{"compound": "SiC (carborundum)", "space_group": "P3m1", "method": "EDIP (force field)", "total energy with respect to the P63mc structure [meV per atom]": 0.00}
{"compound": "rock-salt gallium mononitride", "space_group": "Fm-3m", "method": "PBE+D3(BJ)", "total energy with respect to the P63mc structure [meV per atom]": 157.3}
{"compound": "2H-stannic sulfide", "method": "DFT (LDA)", "remark": "doubtful: it includes the strain energy of another functional's geometry", "total energy with respect to the P63mc structure [meV per atom]": -0.92}
{"compound": "rock-salt zinc monosulfide", "method": "DFT-r2SCAN", "remark": "doubtful: it includes the strain energy of another functional's geometry", "total energy with respect to the P63mc structure [meV per atom]": 315.3}